{"formula": "cesium lithium tungstate (CsLiWO4)", "sg": "P213, No. 198", "case": "spin polarisation off", "xc": "r2SCAN", "V/N [Å^3/atom]": 21.0}